First-principles data

Formula & Space group & Case & Theory & Remark & Result \\
\hline
Ni at the fcc Cu Σ19(331)[1$\bar{1}$0] symmetric tilt grain boundary & - & Γ = 1/1.11 atoms/nm² & DFT (PBEsol) & only its sign in r2SCAN was checked against measurements & ΔW$_{sep}$ per solute atom (Rice-Wang), solute at the most stable site of either fracture surface, negative for embrittlement 0.08 eV \\
polar orthorhombic (Pca21) HfO2 with Nd on 6.25% of the cation sites and compensating vacancies on 1.56% of the O sites & - & clamped to the polar phase's (001) plane at 0% biaxial strain, in its own lowest orientation, one quasi-random Hf30Nd2O63 cell & r²SCAN+rVV10 & not checked against measurements & film energy relative to the polar orthorhombic phase (Pca2_1) film 0.0 meV per formula unit \\
(10$\bar{1}$0)-oriented AlN whose outermost Al atoms each carry one NH$_{2}$ and whose outermost N atoms each carry one H & - & surface N atom (bonded to 3 Al, and to Al of the adsorbate; 1.8 Å below the adsorbate-free surface's top heavy atom) beside the adsorbed product of the step N-AlMe(OiPr)* + N2H4 → N-Al(OiPr)(NHNH2)* + CH4 (earlier: AlMe2(OiPr) monomer binds at N-H and loses Me as CH4), adsorption density 1.08 nm⁻² & r²SCAN on r²SCAN+rVV10 geometries & the product may have lower forms & initial-state Bader charge of N (no core hole) -2.39 e; Bader charge of N with the core hole (hole charge included) -1.76 e \\
Co(tmeda)Cl2 adsorbed on Co/Si-terminated CoSi(100) precovered with 10.2 H per nm² & - & 1.56 nm² cell, tmeda: tetramethylethylenediamine & rev-vdW-DF2 & this method missed its lab check on clean surfaces & energy of adsorption (negative = exothermic) -1.49 eV; adsorption energy penalty vs. the clean surface (positive = weaker binding) 2.22 eV \\
bilayer of WSiGeN4 (N-Ge-N-W-N-Si-N from the bottom) on WSi2N4 in AbBcBbA AcCbCcA stacking & - & stacking notation starts at the bottom, capitals mark anions, common in-plane lattice imposed on the layers & HSE06-D3(BJ) on r²SCAN+rVV10 geometries & not checked against measurements; sensitive to the layer spacing, which this method didn't relax & ΔE relative to AbBcBbA BaAcAaB stacking 120.29 meV per unit cell \\
theta-Al$_{2}$O$_{3}$ & - & ($\mathrm{Si_{Al}}$–$\mathrm{Si_{Al}}$) defect complex, charge -1, spin 1/2, on the Al site with 4 O at a mean 1.77 Å and the Al site with 6 O at a mean 1.93 Å, about Cs symmetry, nucleus: Al with 6 O at 1.84 to 1.98 Å, 3.23 Å from the atom with the most spin, mean of 2 alike & PBEsol on HSE06 geometries & this charge is never the stable one; the isotropic part lacks core polarization & isotropic hyperfine parameter a for ²⁷Al 50.2 MHz; ²⁷Al dipolar hyperfine coupling b (A$_{∥}$ = a$_{iso}$ + 2b) 2.65 MHz \\
a-In$_{2}$O$_{3}$ & - & O atom (bonded to 3 In; 3.41 Å from the defect) at an O vacancy (charge +2; the missing O was bonded to 4 In; nearest metals In at 2.2 Å, In at 2.6 Å, In at 2.7 Å, In at 2.8 Å and In at 3.6 Å) & LAK on r²SCAN geometries & such values missed their lab check; a learned potential made the glass; includes a lasting rearrangement of the glass & nuclear quadrupole coupling constant C_Q of ¹⁷O 5.23 MHz \\
bare (010)-oriented β-Ga$_{2}$O$_{3}$ surface & - & surface O atom (bonded to Ga, and to Si of the adsorbate; 0.5 Å above the adsorbate-free surface's top heavy atom) beside reacted Si2Cl6 (split into Cl4Si2 (on O) and 2 × Cl (on Ga)), adsorption density 0.73 nm⁻² & r²SCAN+rVV10 & the surface is metastable, as it has a lower form; other products may be lower & r(O-Ga) 1.85 angstrom; O–Si bond length to the adsorbate 1.64 angstrom \\
Al$_{8}$SbAs$_{7}$ & F$\bar{4}$3m & $\mathrm{Ti_{Al}}$, ordered-alloy host, Wyckoff position 16e, coordinated by 4 As atoms (mean bond length 2.48 Å) & DFT (r2SCAN) & - & titanium Bader net charge at a total defect charge of +1 1.58 e; titanium Bader net charge at a total defect charge of 0 1.48 e; titanium Bader net charge at a total defect charge of -1 1.29 e \\
RuTi & Pm$\bar{3}$m & Sn diffusion by exchange with a vacancy, Ru-site substitutional–vacancy pair, vacancy also on the Ru site & RPBE on r²SCAN geometries & not checked against measurements; a structure wasn't relaxed in its final electronic state & solute–vacancy binding enthalpy at 0 K (positive when the pair is bound) 0.10 eV \\
Al(N(CH3)2)2(hfac) adsorbed on Al/Cu-terminated η2-CuAl(001) (axes b < c < a) & - & hfac: hexafluoroacetylacetonate & detailed balance with unit sticking on optB88-vdW//rev-vdW-DF2 & the same calculation in rev-vdW-DF2 missed its lab check on binding energies & log10 k$_{des}$(200 °C) in s⁻¹ -21.8; log10 k$_{des}$(300 °C) in s⁻¹ -14.2; log10 k$_{des}$(400 °C) in s⁻¹ -9.0 \\
bare (0001)-oriented β-Si$_{3}$N$_{4}$ surface & - & N atom (in C6H18N3Si; bonded to 2 C and Si, and to Si of the surface; N-C 1.49 Å, N-Si 2.09 Å, N-surface Si 1.80 Å) of reacted SiH(NMe2)3 (split into C6H18N3Si (on N and Si) and H (on N)), adsorption density 0.67 nm⁻² & PBEsol ΔSCF on r²SCAN+rVV10 geometries & not checked against measurements; the surface is metastable, as it has a lower form; other products may be lower & N 1s core-electron binding energy shift (ΔCEBE) from N attached to 2 C and one Si in gaseous (Me2N)3SiH 1.18 eV \\